First-principles data

Task: estimate the r2SCAN result for V6WO14 in P42/mnm.
Answer: enthalpy of formation -2.61 eV atom⁻¹